Calculated properties

We ran rev-vdW-DF2 on Rh(cod)Cp adsorbed on Rh(211) precovered with 7.9 O per nm² (1.78 nm² cell, cod: 1,5-cyclooctadiene) and found that its shortest Rh(adsorbate)–Rh(surface) bond length is 2.63 Å, its minimum bond length from adsorbed-species carbon to surface rhodium is 2.05 Å, its maximum Rh-C bond length within the adsorbate is 2.30 Å and its longest C-C bond length in the adsorbate is 1.54 Å.